Calculated properties

Q: What does DFT (r2SCAN) give for Zn7NiCa2 (space group P-4m2, No. 115)?
A: The width of hyperbolic range is 0.00 eV and the mean interband ε2 from 800 to 2500 nm is 44.

Task: estimate the DFT (r2SCAN) result for GaRhY2 (space group P21/m, No. 11).
Answer: width of hyperbolic range 0.00 eV and mean interband ε2 from 800 to 2500 nm 37

Q: What does DFT (r2SCAN) give for PtNa6Ge2 (space group R-3m, No. 166)?
A: The width of hyperbolic range is 0.71 eV and the mean interband ε2 from 800 to 2500 nm is 19.

Q: What does DFT (r2SCAN) give for Ca4AgGa3 (space group Pmm2)?
A: The width of hyperbolic range is 0.00 eV and the mean interband ε2 from 800 to 2500 nm is 28.

Q: What does DFT (r2SCAN) give for Sn3Ag2Sr2 (space group C2/m, No. 12)?
A: The width of hyperbolic range is 0.00 eV and the mean interband ε2 from 800 to 2500 nm is 33.

Task: estimate the DFT (r2SCAN) result for Ti6C3O2 (space group C2/m, No. 12).
Answer: width of hyperbolic range 0.00 eV and mean interband ε2 from 800 to 2500 nm 45

Task: estimate the DFT (r2SCAN) result for Zn6Au4La (space group P-6m2, No. 187).
Answer: width of hyperbolic range 0.00 eV and mean interband ε2 from 800 to 2500 nm 51

Q: What does DFT (r2SCAN) give for Ga7Zn5 (space group C2/m, No. 12)?
A: The width of hyperbolic range is 0.00 eV and the mean interband ε2 from 800 to 2500 nm is 94.

Task: estimate the DFT (r2SCAN) result for Sn2Au2LaBa (space group P-3m1, No. 164).
Answer: width of hyperbolic range 0.00 eV and mean interband ε2 from 800 to 2500 nm 25

Q: What does DFT (r2SCAN) give for Ga2ZnPt2Y (space group P-3m1, No. 164)?
A: The width of hyperbolic range is 0.00 eV and the mean interband ε2 from 800 to 2500 nm is 31.

Task: estimate the DFT (r2SCAN) result for Zn2Ga6Al3 (space group R-3m).
Answer: width of hyperbolic range 0.00 eV and mean interband ε2 from 800 to 2500 nm 114

Task: estimate the DFT (r2SCAN) result for Al2Zn2Li5 (space group P-3m1, No. 164).
Answer: width of hyperbolic range 0.00 eV and mean interband ε2 from 800 to 2500 nm 15

Q: What does DFT (r2SCAN) give for In4Pd2CaSr (space group Amm2, No. 38)?
A: The width of hyperbolic range is 0.00 eV and the mean interband ε2 from 800 to 2500 nm is 29.

Q: What does DFT (r2SCAN) give for Ga5Cu4Ca2 (space group Immm, No. 71)?
A: The width of hyperbolic range is 0.00 eV and the mean interband ε2 from 800 to 2500 nm is 43.

Q: What does DFT (r2SCAN) give for Zr4AlC2Bi (space group P-6m2)?
A: The width of hyperbolic range is 0.00 eV and the mean interband ε2 from 800 to 2500 nm is 34.

Q: What does DFT (r2SCAN) give for PtRu2La5 (space group I4/mcm, No. 140)?
A: The width of hyperbolic range is 0.00 eV and the mean interband ε2 from 800 to 2500 nm is 52.

Q: What does DFT (r2SCAN) give for Ba4MgAg (space group P4/mmm)?
A: The width of hyperbolic range is 0.00 eV and the mean interband ε2 from 800 to 2500 nm is 24.

Q: What does DFT (r2SCAN) give for Zn3Pt2Sr4 (space group C2/m, No. 12)?
A: The width of hyperbolic range is 0.00 eV and the mean interband ε2 from 800 to 2500 nm is 32.

Q: What does DFT (r2SCAN) give for LaIr4Ga6 (space group P-6m2)?
A: The width of hyperbolic range is 0.00 eV and the mean interband ε2 from 800 to 2500 nm is 50.

Task: estimate the DFT (r2SCAN) result for Mg2HfPt3 (space group P-3m1).
Answer: width of hyperbolic range 0.00 eV and mean interband ε2 from 800 to 2500 nm 36

Q: What does DFT (r2SCAN) give for RhNb6Ti2 (space group C2/m, No. 12)?
A: The width of hyperbolic range is 0.00 eV and the mean interband ε2 from 800 to 2500 nm is 66.

Task: estimate the DFT (r2SCAN) result for Ba2Pt4In3Ge (space group P-4m2).
Answer: width of hyperbolic range 0.00 eV and mean interband ε2 from 800 to 2500 nm 38

Q: What does DFT (r2SCAN) give for In2Au4K (space group I4/mcm, No. 140)?
A: The width of hyperbolic range is 0.00 eV and the mean interband ε2 from 800 to 2500 nm is 30.

Q: What does r2SCAN+rVV10 give for Sr4As2N (space group I4/mmm, No. 139)?
A: The width of hyperbolic range is 0.00 eV and the mean interband ε2 from 800 to 2500 nm is 5.0.